Formula, Case, Functional, Remark, ¹⁷O C_Q [MHz]
amorphous InGaZnO4 (cooled at 3 K/ps), "O atom (bonded to 1 In and 3 Zn; 2.88 Å from the defect) at interstitial H (charge -1; as a hydroxyl; nearest metals Zn at 2.2 Å, In at 2.6 Å, Ga at 2.6 Å, In at 2.7 Å and In at 2.8 Å)", LAK on r²SCAN geometries, "such values missed their lab check; a learned potential made the glass; metals trap two of the electrons, and in HSE06 such forms are almost never as stable as charge +1; includes a lasting rearrangement of the glass", 1.41